Simulation summary

DD-PBE0 on HSE06 geometries predicts that Ge-site Ir in tetragonal GeO2 (charge 0, spin 1/2, about D2h symmetry, nucleus: Ge with 6 O at 1.88 to 1.91 Å, 3.44 Å from the atom with the most spin, mean of 4 alike) has a quadrupole coupling eQVzz/h of ⁷³Ge of 15.4 MHz and a net spin on the atom (in its Voronoi cell) of 0.000 electrons.
PBEsol on HSE06 geometries gives Mg-site Ge in MgO (charge +1, spin 1/2, about Oh symmetry, nucleus: Ge with 6 O at 2.07 to 2.11 Å, part of the defect and with the most spin) (remark: this charge is never the stable one) a quadrupole coupling eQVzz/h of ⁷³Ge of 0.00 MHz and a net spin on the atom (in its Voronoi cell) of 0.323 electrons.
PBEsol on HSE06 geometries gives the complex formed by O-site F and Y-site Ge in C-type O3Y2 (charge -1, spin 1/2, on the Y site with 6 O at a mean 2.28 Å, about C1 symmetry, nucleus: Ge with 2 O at 1.89 to 1.92 Å, part of the defect and with the most spin) a quadrupole coupling eQVzz/h of ⁷³Ge of -35.6 MHz and a net spin on the atom (in its Voronoi cell) of 0.492 electrons.
PBEsol on HSE06 geometries predicts that the complex formed by La-site Ge and La-site Ge in A-La2O3 (charge -1, spin 1/2, about C1 symmetry, nucleus: Ge with 3 O at 1.78 to 1.82 Å, part of the defect and with the most spin) (remark: this charge is never the stable one) has a quadrupole coupling eQVzz/h of ⁷³Ge of 15.9 MHz and a net spin on the atom (in its Voronoi cell) of 0.451 electrons.
PBEsol on HSE06 geometries gives the complex formed by B at a substitutional site and Ge at a substitutional site in cubic diamond (C) (charge 0, spin 1/2, about C3v symmetry, nucleus: Ge with 3 C at 1.78 Å and 1 B at 1.86 Å, part of the defect, 1.86 Å from the atom with the most spin) a quadrupole coupling eQVzz/h of ⁷³Ge of -34.9 MHz and a net spin on the atom (in its Voronoi cell) of 0.159 electrons.
DD-PBE0 on HSE06 geometries gives the complex formed by Si-site Ga and Si-site Ge in α-quartz O2Si in P3221, No. 154 (charge +1, spin 1, about C1 symmetry, nucleus: Ge with 4 O at 1.70 to 1.83 Å, part of the defect, 1.83 Å from the atom with the most spin) a quadrupole coupling eQVzz/h of ⁷³Ge of -60.5 MHz and a net spin on the atom (in its Voronoi cell) of -0.010 electrons.
r2SCAN on HSE06 geometries predicts that the complex formed by Ga-site Cd and Ga-site Ge in GaN (charge +1, spin 1/2, about C1 symmetry, nucleus: Ge with 4 N at 1.83 to 1.89 Å, part of the defect, 3.92 Å from the atom with the most spin) has a quadrupole coupling eQVzz/h of ⁷³Ge of 14.4 MHz and a net spin on the atom (in its Voronoi cell) of -0.001 electrons.
r2SCAN on HSE06 geometries predicts that Ge on Al's site next to Ge on Al's site in α-Al2O3 in R-3c (charge +1, spin 1/2, about C3 symmetry, nucleus: Ge with 6 O at 1.87 to 1.94 Å, part of the defect, 2.84 Å from the atom with the most spin) (remark: this charge is never the stable one) has a quadrupole coupling eQVzz/h of ⁷³Ge of -6.52 MHz and a net spin on the atom (in its Voronoi cell) of -0.002 electrons.